crystal & symmetry & functional & theoretical band gap [eV] \\
\hline
CsInH4 & I41/amd & r²SCAN+rVV10 & 4.1 \\
calcium bromide chloride & Pnma, #62 & r²SCAN+rVV10 & 4.8 \\
ZnLaAsTe & R3m, #160 & r²SCAN+rVV10 & 0.2 \\
Pt₃Ti & I4/mmm, #139 & r2SCAN meta-GGA & 0.0 \\